| Crystal | Symmetry | System | Theory | Remark | Result |
|---|---|---|---|---|---|
| orthorhombic ZrTi$_2$Co$_6$Ge$_3$ | Immm, no. 71 | - | DFT (LDA) | - | DOS near E$_F$ (about ±0.4 eV) 0.764 states/eV per atom; spin polarization ratio near the Fermi energy -13.63 %; maximum atom-resolved spin moment 0.825 μ_B |
| trigonal Hf$_3$SSe$_2$Te$_3$ | P3m1, no. 156 | -4.5% (0001) biaxial strain, out-of-plane dimension fixed | MS-B86bl | - | DOS near E$_F$ (about ±0.2 eV) 0.262 states/eV per atom |
| Mg2SiGeN4 | Pc | - | DFT (LDA) | doubtful: it includes the strain energy of another functional's geometry | formation enthalpy -1.20 eV/atom |
| tetragonal YAg$_2$Si$_2$ | I4/mmm, no. 139 | - | PBEsol+SOC | - | DOS near E$_F$ (about ±0.2 eV) 0.212 states/eV per atom |
| Ga2PSb | C2/m | - | DFT (r2SCAN) | - | calculated electronic band gap 0.00 eV |
| NbNiGe | P63mc | - | PET-OMat-S (machine-learned potential) | - | bulk elastic modulus 167 GPa |
| monoclinic ordered K$_{0.5}$Na$_{0.5}$TlI$_2$ | P2/m, no. 10 | -3% [100] uniaxial strain | DFT-PBEsol | without LO-TO splitting | highest phonon wavenumber at q = 0 (without LO–TO splitting) 128 1/cm |
| rhombohedral KLi$_2$P | R$\bar{3}$m, no. 166 | - | DFT-PBEsol | doubtful | low-frequency dielectric constant 13.2 |
| monoclinic BeCd$_3$S$_2$Te$_2$ | Cm, no. 8 | - | DFT (r2SCAN) | - | formation enthalpy -0.64 eV/atom |
| In4P2AsSb | I-42m | - | r²SCAN+rVV10 | - | hole effective mass (harmonic mean over directions) 0.080 mₑ |
| tetragonal Ta$_5$V | P4/mmm, no. 123 | +3% [110] uniaxial strain | DFT-PBEsol | - | mean atomic volume 17.1 Å3/atom |
| Cu4Si | Cmmm | - | DFT (r2SCAN) | - | mean atomic volume 12.8 Å3/atom |
| cubic Mg$_2$NiCu | Fm$\bar{3}$m, no. 225 | - | MS2 | - | calculated electronic band gap 0.00 eV |
| tetragonal NaIn$_3$As$_2$Te$_2$ | P$\bar{4}$m2, no. 115 | - | DFT (r2SCAN) | doubtful | hole effective mass (harmonic mean over directions) 0.272 mₑ |
| monoclinic ordered Mg$_{0.25}$Cd$_{0.5}$Zn$_{0.25}$Se | Pm, no. 6 | under 2 GPa | DFT-PBEsol | doubtful | average electronic part of the relative permittivity 6.624; mean long-wavelength refractive index 2.574 |
| monoclinic Ba$_3$Pb$_2$SnS$_6$ | C2, no. 5 | - | DFT-PBEsol | - | polycrystalline shear modulus in the Voigt-Reuss-Hill approximation 22.65 GPa; Young's modulus (Voigt–Reuss–Hill average) 57.45 GPa; ω$_{max}$(Γ) of the simulation cell 239.9 1/cm; E$_{mix}$ (ref. Ba$_5$SnS$_6$ and Pb$_5$SnS$_6$, both C2/m) 4.340 meV/atom; ν$_H$ 0.268; polycrystalline P-wave velocity 3.600 km/s |